Calculated properties

| compound | space group | functional | formation energy per atom [eV per atom] |
|---|---|---|---|
| intermetallic Ba2SrCu3In9 | #42 | PBEsol | -0.33 |